Computed values

| Formula | Symmetry | Case | Functional | Result |
|---|---|---|---|---|
| Cu3YSb2 | P-3m1 | - | revTPSS | density of states within about 0.2 eV of the Fermi level 0.124 states/eV per atom |
| Pd4AuIn | C2/m | at 12 GPa | PET-MAD-S 1.6 (machine-learned potential) | lowest optical phonon at the zone centre (negative if imaginary) 108.2 cm⁻¹ |
| pyroxene-type GaBiO3 | - | +1.5% biaxial strain in the (010) plane | PET-OMAD-S (machine-learned potential) | energy relative to the unstrained cell 2.374 meV/atom; mean in-plane stress, positive in tension 1.803 GPa |
| SnAg5 | P-62m | +2% biaxial strain in the (0001) plane, other dimensions held | r2SCAN+D3(BJ) | density of states within about 0.2 eV of the Fermi level 0.318 states/eV per atom; mean in-plane stress, positive in tension 4.190 GPa |